DFT results

formula; case; theory; remark; k_stretch(Mg–O) for the nearest O [eV/Å²]; Mg–O stretching force constant for the 2nd to 3rd nearest O atoms [eV/Å²]; radial spring constant between magnesium and the 4th to 5th closest oxygen atoms [eV/Å²]; k_stretch(Mg–O) for the 6th nearest O [eV/Å²]; force constant k of the Mg–Zn stretch (2 nearest Zn atoms) [eV/Å²]; Mg–Zn stretching force constant for the 3rd nearest Zn atom [eV/Å²]
zinc monoxide; Mg_i center, charge state +2; r²SCAN; rough, as an atom is too loosely held to be harmonic; 7.2; 2.3; 0.4; -1.5; 4.9; 4.6